| crystal | symmetry | system | theory | result |
|---|---|---|---|---|
| Ag1 Cd1 Sc4 | No. 65 | - | LDA | DOS near EF (about ±0.4 eV) 1.461 states/eV per atom |
| Ca3Ga5 | P21/m | neutral Ca vacancy (next to 6 Ca and 9 Ga), 32-atom cell | GGA-PBEsol | DOS near EF (about ±0.4 eV) 0.373 states/eV per atom |
| Hf1 Se6 Ti1 V1 | - | ultrathin sheet | r²SCAN | DOS near EF (about ±0.4 eV) 0.324 states/eV per atom; spin polarization ratio near the Fermi energy 65.72 %; max. atomic spin moment ms 1.458 Bohr magnetons |
| Cd5 S3 Se2 | No. 71 | - | MS-B86bl | DOS near EF (about ±0.4 eV) 0.177 states/eV per atom |